GeVY (space group No. 129) was studied in DFT-r2SCAN, where its ⟨ε_2^inter⟩ (800–2500 nm) equals 20.

Within DFT-r2SCAN, CoGaLaZn2 (space group No. 123) is found to have a ⟨ε_2^inter⟩ (800–2500 nm) of 16.

Within DFT-r2SCAN, As4La3Ni2Rh2 (space group No. 164) is found to have a ⟨ε_2^inter⟩ (800–2500 nm) of 22.

Within DFT-r2SCAN, BaGaMg (space group No. 62) is found to have a ⟨ε_2^inter⟩ (800–2500 nm) of 24.

Within DFT-r2SCAN, Bi2IrZr6 (space group No. 189) is found to have a ⟨ε_2^inter⟩ (800–2500 nm) of 34.

Within DFT-r2SCAN, B2Ir2NpRh (space group No. 65) is found to have a ⟨ε_2^inter⟩ (800–2500 nm) of 32.

Within r2SCAN+rVV10, BaBiCu2Sb (space group No. 129) is found to have a ⟨ε_2^inter⟩ (800–2500 nm) of 14.

Ga13Ta5 (space group No. 65) was studied in DFT-r2SCAN, where its ⟨ε_2^inter⟩ (800–2500 nm) equals 18.

Within DFT-r2SCAN, Ga4Pt2Sc3 (space group No. 12) is found to have a ⟨ε_2^inter⟩ (800–2500 nm) of 26.

Al4CaNb2 (space group No. 139) was studied in DFT-r2SCAN, where its ⟨ε_2^inter⟩ (800–2500 nm) equals 30.

Within DFT-r2SCAN, Al2GdSi2 (space group No. 164) is found to have a ⟨ε_2^inter⟩ (800–2500 nm) of 16.

Within DFT-r2SCAN, LaPt2Sr (space group No. 11) is found to have a ⟨ε_2^inter⟩ (800–2500 nm) of 14.

Within DFT-r2SCAN, Ge2La2Rh (space group No. 12) is found to have a ⟨ε_2^inter⟩ (800–2500 nm) of 26.

Within r2SCAN+rVV10, BTe3Y4 (space group No. 65) is found to have a ⟨ε_2^inter⟩ (800–2500 nm) of 7.5.

AlGa8Pt6 (space group No. 148) was studied in DFT-r2SCAN, where its ⟨ε_2^inter⟩ (800–2500 nm) equals 17.

Mg5PdZn2 (space group No. 140) was studied in DFT-r2SCAN, where its ⟨ε_2^inter⟩ (800–2500 nm) equals 72.

Within DFT-r2SCAN, Ga3Pd4Y2 (space group No. 64) is found to have a ⟨ε_2^inter⟩ (800–2500 nm) of 40.

Within DFT-r2SCAN, EuIrOsSi2 (space group No. 119) is found to have a ⟨ε_2^inter⟩ (800–2500 nm) of 24.

Within DFT-r2SCAN, B6Ir11Mg6 (space group No. 47) is found to have a ⟨ε_2^inter⟩ (800–2500 nm) of 23.

Within DFT-r2SCAN, CTa4Te5 (space group No. 12) is found to have a ⟨ε_2^inter⟩ (800–2500 nm) of 19.

Al7Cu2Zr3 (space group No. 166) was studied in DFT-r2SCAN, where its ⟨ε_2^inter⟩ (800–2500 nm) equals 40.

Fe4Pt5 (space group I4/mmm) was studied in DFT-r2SCAN, where its ⟨ε_2^inter⟩ (800–2500 nm) equals 37.

Al5CoTa (space group No. 123) was studied in DFT-r2SCAN, where its ⟨ε_2^inter⟩ (800–2500 nm) equals 24.

Within DFT-r2SCAN, Bi2Pd8Sb (space group No. 12) is found to have a ⟨ε_2^inter⟩ (800–2500 nm) of 43.

Within DFT-r2SCAN, MgPd6Zr (space group No. 123) is found to have a ⟨ε_2^inter⟩ (800–2500 nm) of 17.

RuV8 (space group No. 139) was studied in DFT-r2SCAN, where its ⟨ε_2^inter⟩ (800–2500 nm) equals 29.

Within DFT-r2SCAN, CrGeV6 (space group No. 38) is found to have a ⟨ε_2^inter⟩ (800–2500 nm) of 52.

Sc3Rh3GeAs2 (space group P-62m) was studied in DFT-r2SCAN, where its ⟨ε_2^inter⟩ (800–2500 nm) equals 11.

Within DFT-r2SCAN, Al9Ir2Y (space group No. 141) is found to have a ⟨ε_2^inter⟩ (800–2500 nm) of 47.

Hf3C2 (space group Fddd) was studied in DFT-r2SCAN, where its ⟨ε_2^inter⟩ (800–2500 nm) equals 25.

CaGe4LaRh4 (space group No. 123) was studied in DFT-r2SCAN, where its ⟨ε_2^inter⟩ (800–2500 nm) equals 26.

AsIrZr2 (space group No. 11) was studied in DFT-r2SCAN, where its ⟨ε_2^inter⟩ (800–2500 nm) equals 25.